Simulation summary

compound; symmetry; theory; result
C2HfW2; C2/m; SG4; N(E) within ~0.4 eV of E_F 0.421 states/eV per atom
Ge3Ru4SiSr2; Amm2; DFT-r2SCAN; "N(E) within ~0.4 eV of E_F 0.424 states/eV per atom; ω_max(Γ) of the simulation cell 400.1 cm⁻¹; energy of mixing ΔE_mix (reference states: SrRu2Ge2 and SrRu2Si2, both in space group I4/mmm) -3.895 meV per atom"